Simulation summary

diamond cubic Si (space group Fd-3m), Au on Si's site / HSE06 (remark: unreliable, as a larger cell changes the relaxation energy greatly) / relaxation energy (hole capture at charge -1): 0.14 eV
diamond (carbon), nearest-neighbor Al(C)–Vac(C) pair, total magnetization (μB): 1 for q = -2, 0 for q = -3 / DD-r2SCAN (remark: an unsure charge correction; such values missed their lab check) / relaxation energy (charge -2, from the geometry of charge -3): 0.06 eV / Huang Rhys factor (charge -2, from the geometry of charge -3): 0.65 / effective phonon energy (charge -2, along the -2/-3 configuration coordinate): 93 meV / relaxation energy (charge -3, from the geometry of charge -2): 0.06 eV / Huang Rhys factor (charge -3, from the geometry of charge -2): 0.65 / effective phonon energy (charge -3, along the -2/-3 configuration coordinate): 94 meV
4H-carborundum, nearest-neighbor Ga(Si)–Vac(Si) pair, both defect sites at hexagonal (h) Si positions, net magnetization 1 μB in charge state 0 and 2 μB in charge state -1, with charge state -1 in a metastable structure / HISS (remark: the same atoms are lower as another defect; may be a broken-symmetry spin state; the spin is unsure; the pair isn't bound at some charges; such values missed their lab check) / relaxation energy (charge 0, from the geometry of charge -1): 0.35 eV / Huang Rhys factor (charge 0, from the geometry of charge -1): 6.0 / effective phonon energy (charge 0, along the 0/-1 configuration coordinate): 50 meV / relaxation energy (charge -1, from the geometry of charge 0): 0.40 eV / Huang Rhys factor (charge -1, from the geometry of charge 0): 6.8 / effective phonon energy (charge -1, along the 0/-1 configuration coordinate): 52 meV
wurtzite AlN (space group P63mc), Ga on Al's site next to a vacancy of N, net spin 0 μB at charge +1 and 1 μB at charge 0 / r2SCAN (remark: such values missed their lab check) / relaxation energy (charge +1, from the geometry of charge 0): 0.84 eV / Huang Rhys factor (charge +1, from the geometry of charge 0): 19 / effective phonon energy (charge +1, along the +1/0 configuration coordinate): 38 meV / relaxation energy (charge 0, from the geometry of charge +1): 0.84 eV / Huang Rhys factor (charge 0, from the geometry of charge +1): 18 / effective phonon energy (charge 0, along the +1/0 configuration coordinate): 40 meV